| Crystal | Space group | System | Theory | Remark | Surface energy per unit area [J/m2] |
|---|---|---|---|---|---|
| (201) Mn5 O12 Si1 surface | Cmmm | - | r2SCAN+U | - | 1.54 |
| (100) Ca2 Ge2 Mn1 O12 Sr2 Ti1 surface | P1 | - | DFT-r2SCAN | may be polar | 1.29 |
| (11-20) Pd6 S6 Se2 V1 surface | R3 | - | DFT-r2SCAN | may be polar | 0.71 |
| (001) As2 Ba3 Mn2 Te2 surface | I4/mmm | - | r2SCAN+rVV10 | - | 0.73 |
| copper nickel chloride (Cu2NiCl6) | C2/m | (20-3) surface | r2SCAN+U | - | 0.11 |
| niobium sulfide (Nb7S8) | P3m1 | (01-11) surface | DFT-r2SCAN | - | 1.00 |
| CoGa2 | P4/mmm | (101) surface | DFT-r2SCAN | - | 1.53 |
| GdTi4Fe5 intermetallic | P4/m | (101) surface | DFT-r2SCAN | - | 1.77 |
| hafnium titanium oxide (HfTi2O) | Cmmm | (100) surface | DFT-r2SCAN | - | 2.01 |
| AgBI4 | I-4 | (301) surface | DFT-r2SCAN | - | 0.10 |
| (10-2) Be23 N22 Si5 surface | Pm | - | DFT-r2SCAN | may be polar | 2.32 |
| zirconium niobium manganese silicide (ZrNb3Mn6Si2) | P3m1 | (01-12) surface | DFT-r2SCAN | - | 2.35 |
| lanthanum chromium oxide (La6Cr6O17) | C2 | (101) surface | r2SCAN+U | may be polar | 1.63 |
| TlCaCd4O(OH)6F5 | Pm | (11-2) surface | r2SCAN+rVV10 | - | 0.71 |
| strontium silicide (SrSi6) | Cmcm | (110) surface, another cut | DFT-r2SCAN | - | 0.77 |
| RbPaN2 | R-3m | (0001) surface | DFT-r2SCAN | may be polar | 1.31 |
| LuTaRu4Sn2 intermetallic | I4_1/amd | (103) surface | DFT-r2SCAN | - | 2.23 |
| V12Cu3Ga4AlN4 | R3 | (3-2-12) surface | DFT-PBEsol | - | 2.68 |
| potassium thallium bismuth fluoride (KTlBiF6) | P2_1/c | (31-1) surface | DFT-r2SCAN | - | 0.29 |
| (011) As1 O5 V1 surface | P1 | - | DFT-r2SCAN | perhaps lowered by a distortion | 0.37 |
| zirconium titanium oxide (ZrTi2O2) | Cmmm | (010) surface | DFT-r2SCAN | - | 1.67 |
| (31-4) Al2 Ge1 O5 surface | C2/c | - | DFT-r2SCAN | - | 1.55 |
| potassium sodium antimonide (KNa2Sb) | Fm-3m | (110) surface | DFT-r2SCAN | - | 0.41 |
| Fe3Ni intermetallic | P6_3/mmc | (10-13) surface | DFT-r2SCAN | - | 2.35 |